{"compound": "initially pristine α-Al₂O₃(1-102) after substitution of 2 F for each of 0.8 O atoms per nm²", "system": "1.22 nm² supercell", "method": "HSE06//r2SCAN+rVV10", "valence band edge of the top half of the slab, referenced to the vacuum level [eV]": -7.90, "conduction band edge of the slab's upper half on the absolute (vacuum) scale [eV]": -1.90}
{"compound": "amorphous mixed oxide of indium, gallium and zinc in the atomic proportions 2:3:1", "system": "In atom (bonded to 5 O; 3.10 Å from the defect) at an O vacancy holding two H (charge 0; as two H on metals; the missing O was bonded to 1 In and 2 Ga; nearest metals In at 1.9 Å, Ga at 2.0 Å, Ga at 2.5 Å, Ga at 3.2 Å and Ga at 3.6 Å)", "method": "LAK on r2SCAN geometries", "remark": "such values missed their lab check, which had only other elements; a learned potential made the glass; includes a lasting rearrangement of the glass", "nuclear quadrupole interaction constant C_Q(¹¹⁵In) [MHz]": 173}
{"compound": "ordinary-density a-SiO₂ from a bond-switching model, with one extra Co atom", "system": "averaged over the lowest-energy site in each cell", "method": "PBEsol on r2SCAN geometries", "remark": "not checked against measurements; the glass is a bond-switching model; charge or spin leaves the guest in some cells; inside a band", "(2+/3+) triple donor level above the valence band [eV]": -1.35}
{"compound": "p(2×2) asymmetric-dimer reconstruction of clean Ge(100)", "system": "Zn atom (bonded to 2 Ge of the surface) of the adsorbed product of the step ZnEt* → Zn* + Et* (earlier: ZnEt2 dissociates at its bond to Et), coverage = 0.78/nm2", "method": "r2SCAN on r2SCAN+rVV10 geometries", "remark": "the product may have lower forms", "ground-state Bader charge of Zn [e]": 0.31, "atoms-in-molecules (AIM) charge on Zn with the core vacancy present and its charge counted [e]": 0.56, "Bader electrons gained by the adsorbate upon core-hole creation (overestimates the charge transfer)": 0.64}
{"compound": "Al2 Pt1", "space_group": "Fm-3m", "system": "La solute, chemical-potential range limited by precipitation of the pure elements or by vacancies forming spontaneously, without other compounds as competing phases", "method": "optB86b-vdW on r2SCAN geometries", "remark": "the same calculation in r2SCAN missed its lab check; may not be converged with the cell's size; this route is in doubt", "equilibrium activation energy Q for diffusion via Al vacancies in the Pt-rich limit, measured from its lowest-energy site [eV]": 1.09, "Q (V_Al mechanism, equilibrium, Al-rich, from the most stable site) [eV]": 2.81}
{"compound": "a single Au adatom on Pt(111) under 3% of biaxial compression", "method": "transition-state theory on r2SCAN+rVV10", "remark": "not checked against measurements; the adatom is partly embedded, or the surface buckles under it; probably depends on the cell's size; the program warned about an electronic state; the prefactor is assumed, and may be tenfold off; only a scale, as the barrier is under 3 kT", "adatom hop rate per path along the easy diffusion direction at 400 °C [s⁻¹]": 1.1e+12}
{"compound": "diamond cubic Si", "space_group": "Fd-3m", "system": "In on Si's site next to interstitial Ni, net spin 0 μB at charge +1 and 1 μB at charge 0", "method": "HSE06", "remark": "such barriers missed their lab check, and real ones can be far lower", "Marcus-theory energy barrier to electron capture, initial charge +1 [eV]": 1.93, "classical hole trapping barrier from configuration-coordinate potential energy curves, defect charge 0 before capture [eV]": 0.00, "Marcus barrier for hole capture in charge state 0 [eV]": 0.00}
{"compound": "Zr in place of one Al atom in the top plane of the Al-terminated Al3Ti(110) surface", "method": "rev-vdW-DF2", "remark": "this method missed its lab check on pure metals", "E_f(Zr_Al) with respect to solid Zr and Al [eV]": 1.09, "segregation energy E_seg with respect to the same type of site at a depth of 5.4 Å (negative if this site is favoured) [eV]": -0.11}
{"compound": "amorphous InGaZnO4 with 6.9 OH per nm²", "system": "Ru atom (in a molecule with no bond to the surface; bonded to 10 C) of intact adsorbed RuCp2, coverage 0.86 per nm²", "method": "r2SCAN on r2SCAN+rVV10 geometries", "remark": "one small patch, and a learned potential made the glass; the surface is metastable, as it has a lower form", "ground-state Bader charge of Ru [e]": 0.57, "atoms-in-molecules (AIM) charge on Ru with the core vacancy present and its charge counted [e]": 0.36, "Bader electrons gained by the adsorbate upon core-hole creation (overestimates the charge transfer)": 0.08}
{"compound": "Ga1 N1", "system": "Nb_Ga, charge 0, spin 1, about C3v symmetry, nucleus: Nb with 4 N at 2.06 to 2.16 Å, part of the defect and with the most spin", "method": "DD-PBE0 on HSE06 geometries", "remark": "not checked against measurements", "CQ(⁹³Nb) [MHz]": -12.5}
{"compound": "baddeleyite (ZrO₂)", "system": "Ge_Zr–Mg_Zr pair, charge -1, spin 1/2, about C1 symmetry, nucleus: O with 3 Zr at 2.12 to 2.16 Å and 1 O at 2.14 Å, 2.14 Å from the atom with the most spin", "method": "PBEsol on HSE06 geometries", "remark": "this charge is never the stable one", "¹⁷O isotropic hyperfine coupling constant [MHz]": -50.3, "uniaxial hyperfine constant b of the oxygen-17 nucleus (A∥ = a + 2b) [MHz]": -63.3, "¹⁷O nuclear quadrupole coupling e²Qq/h [MHz]": -5.22, "N↑ − N↓ in the atom's Voronoi cell [electrons]": 0.400}
{"compound": "amorphous mixed oxide of indium, gallium and zinc in the atomic proportions 1:2:1", "system": "Ga atom (bonded to 5 O; to 4 O without the defect; 2.34 Å from the defect) at interstitial H (charge -1; as a hydroxyl; nearest metals Ga at 2.3 Å, Ga at 2.4 Å, In at 2.5 Å, Ga at 2.6 Å and In at 2.9 Å)", "method": "r²SCAN", "remark": "such values missed their lab check; a learned potential made the glass; metals trap two of the electrons, and in HSE06 such forms are almost never as stable as charge +1; includes a lasting rearrangement of the glass", "quadrupole interaction constant C_Q of the ⁷¹Ga nucleus [MHz]": -23.9, "quadrupolar asymmetry": 0.25}